Simulation summary

compound	symmetry	functional	bulk modulus [GPa]
ZrSbSe	Immm	r2SCAN+rVV10	86